First-principles data

MS-PBEl gives a thin (11-20)-oriented layer of Zn₆Ir₂Mg (approximately 7 Å in thickness, {10-10}-oriented in the parent hexagonal frame, indium in place of the outermost zinc) a vacuum work function of 4.05 eV.
r2SCAN predicts that a substitutional Cl impurity at the Se site (next to 1 Hf and 2 Ti) in a sheet of VTi₂HfSe₈ (1 out of 16) (remark: doubtful: the k-mesh, or the interpolation on it, may be too coarse) has a vacuum work function of 5.77 eV.
SevenNet-l3i5 (machine-learned potential) predicts that monoclinic VTiN (space group P2₁/c, monoclinic) has a GH of 96.14 GPa, a VRH Young's modulus of 256.6 GPa, a polycrystalline Poisson's ratio ν (Hill average) of 0.335, a longitudinal wave velocity of the polycrystalline aggregate of 8.414 km/s, a polycrystalline shear wave velocity of 4.197 km/s and a θD^el of 622.1 K.
r2SCAN gives the (10-10) surface of ZrTiGe (space group P-62m) (6.1 Å film) a vacuum work function of 3.70 eV.
SOGGA11 gives Ti12Sn3Pb (space group Imm2) (remark: doubtful: it includes the strain energy of another functional's geometry) a ΔEf of -0.30 eV atom⁻¹.
LDA gives hexagonal SnNi (space group P6₃/mmc, hexagonal) a computed Eg of 0.00 eV.
LDA predicts that Sb substituting for Zn in ZnIn3AsTe4 (space group P1) (1 in 4) (remark: doubtful: it includes the strain energy of another functional's geometry) has a substitutional energy of 2.23 eV.
r²SCAN+rVV10 predicts that hexagonal W₄SiSe₇ (space group P-6m2, hexagonal) (near pair) has a minimum distance between the two silicon atoms of 2.492 angstrom.
r2SCAN gives rhombohedral AlMo₄Nb₂Ti (10-10) (space group R-3m, rhombohedral) (3.9 Å thick layer) a near-Fermi-level density of states (DOS, window half-width ≈ 0.2 eV) of 1.040 states/eV per atom.
r2SCAN predicts that Cu2BSe3 (space group Cmc21) has a computed Eg of 0.00 eV.
PBEsol predicts that orthorhombic NiFeY₂Ge₄ (010) (space group Amm2, orthorhombic) (10.2 Å thick layer) (remark: doubtful: the cells may differ in a second way, such as a distortion that only some of them made, so their differences needn't come from the stated change) has a vacuum work function of 4.07 eV.
r2SCAN gives a substitutional Bi impurity at the Sn site (6-fold site) in hexagonal Sn₆V₆Gd (space group P6/mmm, hexagonal) (1 out of 18) a near-Fermi-level density of states (DOS, window half-width ≈ 0.4 eV) of 0.575 states/eV per atom, a spin polarisation of the electronic states near the Fermi level of -4.77 %, a net μ_spin per cell of 20.79 Bohr magnetons and a maximum spin magnetic moment on a single atom of 7.171 Bohr magnetons.
MACE-MPA-0 (machine-learned potential) predicts that the (110) surface of MgCo5Ga4 (space group P4/mmm) (4.1 Å film) has a surface energy γ of 1.42 J/m².
r²SCAN+D4 predicts that tetragonal cerium dicarbide (110) (space group I4/mmm, tetragonal) (15.7 Å thick layer) (remark: doubtful: the average over energy may be far from the value at the Fermi level itself, and can even change the other way) has a near-Fermi-level density of states (DOS, window half-width ≈ 0.2 eV) of 1.613 states/eV per atom.
PBEsol+DMFT gives cubic SnVNbTi (space group F-43m, cubic) a largest paramagnetic-state d-shell local moment at long times of 0.414 Bohr magnetons and a max. instantaneous d moment of 2.026 Bohr magnetons.
PBEsol gives monoclinic GaCoZr₂ (space group P2₁/m, monoclinic) a K0 of 132 GPa.
HSE06 predicts that tetragonal Al₂Nb₃ (100) (space group P4/mbm, tetragonal) (13.9 Å thick layer) has a vacuum work function of 4.18 eV.
r2SCAN predicts that LaPd6Sb (space group P4/mmm) has a lattice parameter a of 4.157 angstrom, a lattice parameter c of 8.074 angstrom, a density ρ of 10.70 g/cm^3, an average nearest-neighbor distance of 2.840 angstrom and a mean interatomic distance between palladium and its 12 nearest neighbouring atoms of 2.913 angstrom.
r2SCAN gives the neutral Zr self-interstitial in tetragonal Zr₈C₄O (space group P-4m2, tetragonal) (relative to the pure elements, supercell of 26 atoms) an energy of formation of 5.28 eV.
LDA gives tetragonal GaBa (100) (space group I4/mmm, tetragonal) (11.0 Å thick layer) (remark: doubtful) a near-Fermi-level density of states (DOS, window half-width ≈ 0.2 eV) of 0.958 states/eV per atom.
WC predicts that a substitutional Au impurity at the Ni site (next to 4 C) in tetragonal NiCsC₂N₂Cl (space group I4/mmm, tetragonal) (1 out of 4) (remark: doubtful) has a net μ_spin per cell of 3 Bohr magnetons.
MACE-MPA-0+D3(BJ) (machine-learned potential) predicts that K2Li2TiS4 (space group P1) has a ΔEf of -1.38 eV atom⁻¹.
r2SCAN gives a substitutional Mn impurity at the Mg site (site 2 of 3) in orthorhombic Mg₅Sb (space group Cmmm, orthorhombic) (1 out of 30) a near-Fermi-level density of states (DOS, window half-width ≈ 0.4 eV) of 0.376 states/eV per atom, a spin polarisation of the electronic states near the Fermi level of -1.54 %, a net μ_spin per cell of 3.964 Bohr magnetons and a maximum spin magnetic moment on a single atom of 4.278 Bohr magnetons.
r2SCAN predicts that Ti7PtC5 (space group Cm) (far pair) has a near-Fermi-level density of states (DOS, window half-width ≈ 0.4 eV) of 0.523 states/eV per atom and an E_int of the pair (< 0 for attraction) of 1.058 eV.